Simulation summary

* SrSiNb2O8 in C2/m: r²SCAN enthalpy of formation -2.91 eV atom⁻¹
* AlVO4 in F-43m: HSE06 cell parameter a 7.923 Å, crystallographic density Dx 1.895 g cm⁻³, average nearest-neighbor distance 1.696 Å
* SrGa2Ge2 in P-3m1: r2SCAN+D3(BJ) average DOS within approximately ±0.2 eV of the Fermi level 0.151 states/eV per atom
* Ga7P2N3Sb2 in R3m: r²SCAN enthalpy of formation -0.05 eV atom⁻¹
* LaAlH6 in Fm-3m: PBEsol+SOC enthalpy of formation -0.06 eV atom⁻¹
* W3Mn in Cmmm: HISS calculated VBM–CBM gap 0.00 eV
* Sc2SiGeSe6 in R3: HSE06+D3(BJ) calculated VBM–CBM gap 1.87 eV
* L12 CrNi3, +2% uniaxial strain along [001], other dimensions held: LAK average DOS within approximately ±0.2 eV of the Fermi level 0.989 states/eV per atom, avg. Fermi velocity vF 2.286 10⁵ m/s, spin polarization around the Fermi energy 50.48 %, maximum spin magnetic moment on a single atom 2.805 μ_B
* TaRh5 in Cmmm: optB88-vdW calculated VBM–CBM gap 0.00 eV
* ScGa4AlN6 in P3m1: r2SCAN+rVV10+SOC calculated VBM–CBM gap 2.48 eV
* Ag8SeF6 in R-3: PBEsol elastic stiffness c33 98.43 GPa, elastic stiffness c44 22.82 GPa, Poisson's ratio from the Hill-averaged bulk and shear moduli 0.378, polycrystalline P-wave velocity 2.658 km s⁻¹, aggregate shear-wave velocity VS 1.176 km s⁻¹, θD from elastic constants 159.9 K
* defect zinc blende Si3P4: vdW-DF electron band mass 0.36 m₀